With MEAM (force field), we obtain for MnFe2Ni3 (P4/nmm) a stiffness matrix element C44 of 80.15 GPa and a ν (Hill average) of 0.328.
With MACE-MPA-0 (machine-learned potential), we obtain for Ta$_{2}$VCr (#123) a stiffness matrix element C44 of 54.22 GPa, an energy of mixing ΔE$_{mix}$ (reference states: V$_{3}$Cr and Ta$_{3}$Cr, both in space group P4/mmm) of 3.979 meV atom⁻¹, a ν (Hill average) of 0.348, a longitudinal wave speed c$_{L}$ in a polycrystal of 4.908 km/s, a polycrystalline shear wave velocity of 2.367 km/s and a Θ$_{D}$ (elastic) of 318.6 K.
Calculations on Mg$_{5}$Zr$_{4}$ (#139) with PET-OMAD-S (machine-learned potential) yield a stiffness matrix element C44 of 47.29 GPa, a ν (Hill average) of 0.308, a longitudinal wave speed c$_{L}$ in a polycrystal of 4.627 km/s, a polycrystalline shear wave velocity of 2.437 km/s and a Θ$_{D}$ (elastic) of 288.8 K.
Calculations on Mg$_{2}$Rh$_{2}$Al (#127) with SevenNet-l3i5 (machine-learned potential) yield a stiffness matrix element C44 of 35.27 GPa, a ν (Hill average) of 0.364, a longitudinal wave speed c$_{L}$ in a polycrystal of 5.438 km/s, a polycrystalline shear wave velocity of 2.514 km/s and a Θ$_{D}$ (elastic) of 329.0 K.